## Pr-doped, O-deficient tetragonal HfO₂ (P42/nmc) with Pr on 6.25% of cation sites and compensating vacancies on 1.56% of O sites, zero stress, one Hf₃₀Pr₂O₆₃ special quasirandom structure (SQS)
r2SCAN+rVV10 results
remark: the tetragonal cell is distorted, and is tetragonal only on average
average bond length of O: 2.141 Å